{"compound": "CuPd₃O₄", "space_group": "Pnnm", "system": "temperature: 300", "method": "Boltzmann equation in r2SCAN+U", "remark": "without scattering by spins", "average lattice thermal conductivity at 300 K (r2SCAN+U) [W/m-K]": 54.5, "lattice thermal conductivity along the least conductive direction at 300 K (BTE, r2SCAN+U) [W/m-K]": 52.32, "lattice thermal conductivity anisotropy κ_max/κ_min at 300 K (r2SCAN+U, BTE)": 1.08}
{"compound": "Sc3Si5", "space_group": "Fdd2", "method": "r²SCAN", "spectral width of the hyperbolic region [eV]": 0.00, "chroma": 1, "CIE 1976 lightness (L*)": 78, "a* (+ red, − green)": -1, "b*": 1, "minimum principal-axis plasma energy ħω_p,min [eV]": 2.71}